First-principles data

## LuAlCO [P6₃mc]
GGA-PBEsol results
static relative permittivity: 19

## Sc₂PbHfO₆ [R3]
r²SCAN results
static relative permittivity: 26

## KH [R3m]
GGA-PBEsol results
static relative permittivity: 8

## Al₃InAs₄ [P4̄3m], pressure: 6 GPa
r²SCAN results
static relative permittivity: 11

## SrAgO₂ [C2/m], [001] axis strained uniaxially by +1.2%
r²SCAN results
remark: doubtful
static relative permittivity: 17

## BNbO4 [F-43m]
GGA-PBEsol results
static relative permittivity: 5

## GaNbO₄ [C2/m], -1.5% (001) biaxial strain
GGA-PBEsol results
static relative permittivity: 15

## CdSnO₃ [R3c]
r²SCAN results
static relative permittivity: 16

## TiO₂ [Pna2₁], +2% axial strain along [010] at fixed cross-section
GGA-PBEsol results
static relative permittivity: 8
experiment: unstrained TiO2 (rutile, P42/mnm): static permittivity 173 (single crystal, along the principal crystal axis)

## Ba2Nb2O7 [C2/m], +1.5% uniaxial strain along [010]
GGA-PBEsol results
static relative permittivity: 9

## LiO₂Cl [Cmcm]
r2SCAN+D4 results
static relative permittivity: 5

## SrUO4 [R-3m]
GGA-PBEsol results
static relative permittivity: 20

## CsLiGeF₆ [P312]
r²SCAN results
static relative permittivity: 5

## KAl₂BiO₆ [R3], pressure: 8 GPa
r2SCAN+D3(BJ) results
remark: doubtful
static relative permittivity: 12

## CdBiS₂Br [C2/m]
r2SCAN+D4 results
static relative permittivity: 31

## LaAgO₂ [P6₃/mmc]
r²SCAN results
static relative permittivity: 11

## CdV₂O₆ [C2/m]
GGA-PBEsol results
static relative permittivity: 12

## 3R-CuGaO₂
r²SCAN results
static relative permittivity: 10

## LiAsCO [Cmcm]
r2SCAN+D3(BJ) results
static relative permittivity: 10

## Mg2GeSiN4 [I-4]
GAM results
static relative permittivity: 9

## Ba2CN2BrI [Cm]
SOGGA results
static relative permittivity: 10

## CsKH₂S₂ [Pm], +2% (100) biaxial strain
GGA-PBEsol results
static relative permittivity: 10

## Ba₂TiGeO₆ [Fm3̄m]
GGA-PBEsol results
static relative permittivity: 52

## LaYTa₂O₈ [P2], -1.2% (001) biaxial strain
GGA-PBEsol results
static relative permittivity: 17